| Formula | Symmetry | Case | Theory | Remark | Result |
|---|---|---|---|---|---|
| WGe2 | - | (101) thin film, about 12 Å thick, with silicon in place of the outermost germanium | PBEsol | - | mean distance to the nearest neighbour 2.628 Å; height between the outermost atoms 10.96 Å; distance from a replaced site to the nearest atom of the rest of the film 2.592 Å |
| Pb3Mg4Ba4Ge | I4mm, No. 107 | - | r2SCAN | - | density 5.643 g/cm³; mean distance to the nearest neighbour 3.162 Å; lattice constant a 6.952 Å; lattice constant c 16.33 Å; mean distance from Pb to its 4 nearest neighbours 3.050 Å; mean distance from Ge to its 4 nearest neighbours 2.876 Å |
| VBiO3 | Pnma | - | r2SCAN | doubtful: the gap is so narrow that the bands may be crossed or inverted | computed band gap 0.1 eV |
| SnPb3S3Se(11-20) | R3m, No. 160 | thickness t = 10.4 Å | r2SCAN | doubtful: the cell's symmetry or starting geometry may have kept it from a lower structure | surface energy 0.4 J/m² |
| CaSiN2 | I-42d, No. 122 | neutral Si-site vacancy (V_Si), 64-atom supercell | PBEsol | - | net spin moment of the cell 2 μB; largest spin moment on one atom 0.293 μB |
| Mo3RbSe3(0001) | P6_3/m, No. 176 | thickness t = 6.7 Å | PBEsol | - | work function 4.1 eV |
| Y3SeS2 | P-3m1, No. 164 | neutral N in an interstitial position (N_i), 24-atom supercell, elemental reference states | r2SCAN | - | formation energy -0.9 eV |
| AlNbTaMoC3 | Pm, No. 6 | - | PBEsol | - | computed band gap 0.0 eV |